| Crystal | Case | Functional | Ground-state q_Bader(Si) [e] | Defect-induced change in the Bader charge on silicon [e] |
|---|---|---|---|---|
| 4H-silicon carbide | point defect Bᵢ, 4H polytype, charge +1, atom: Si with 4 C at 1.84 to 1.94 Å and 1 B at 2.21 Å, 2.2 Å from the defect | r2SCAN meta-GGA | 2.74 | 0.00 |